## diffusion of the As interstitial or interstitialcy along the Σ13 (510)[001] symmetric tilt grain boundary in diamond-cubic Si, charge 0
r²SCAN results
remark: not checked against measurements
defect formation energy difference ΔE<sub>f</sub> (segregated minus in bulk Si, negative if bound): -2.24 eV